{"compound": "α-cristobalite SiO2(101) with 4.9 single Si-OH groups per nm²", "system": "reaction Al-O-H* + Hf(NMe2)4 → Al-O-Hf(NMe2)3* + HNMe2 (next cycle's ligand exchange; following O-H* + AlMe3 → O-AlMe2* + CH4 and then O-AlMe2* + H2O → O-AlMe(OH)* + CH4 and then O-AlMe(OH)* + H2O → O-Al(OH)2* + CH4; the grafted Al is bonded to one O and one OH of the surface), surface supercell of 1.63 nm²", "method": "rev-vdW-DF2//r²SCAN+rVV10", "remark": "r2SCAN+rVV10 missed its lab check on barriers; a barrierless path may exist; a higher saddle may lie on the way; a lower path may exist; other bonds change too; the path ends above the lowest product, and the step's own rise may be far lower; the starting surface has a lower form", "overall energy barrier including desorption (largest rise from any state to a later one) [eV]": 1.49}